GGA-PBEsol predicts that RuIrSi4 (R-3m) has a formation energy of -0.42 eV/atom. GGA-PBEsol predicts that SnGe4SiN8 (Pm, #6) (-2.4% uniaxial strain along [100], other dimensions held) has a uniaxial stress (tension positive) of -5.068 GPa.